compound  system  theory  remark  nuclear quadrupole coupling constant C_Q of ¹⁷O [MHz]  quadrupolar asymmetry parameter ηQ
low-density non-crystalline InGaZnO₄ (mass density 5.24 g/cm³)  O atom (bonded to 1 In and 2 Ga at 1.83 to 2.14 Å), defect-free, quenched sample 4  DFT (r2SCAN)  such values missed their lab check; a learned potential made the glass  3.79  0.24